Calculated properties

According to r2SCAN-D4/SMD//B3LYP-D4 with 12 explicit outer waters, the reaction of [Zn(H2O)6]²⁺ with CH5N in water to give [Zn(CH5N)(H2O)5]²⁺ and H2O (ligand, in any protonation state: methylamine) (remark: the same calculation in ωB97M-V/SMD missed its lab check; the method's mean absolute error on like measurements is 1.9 log units) has a log10 of the binding constant at 25 °C of 3.3.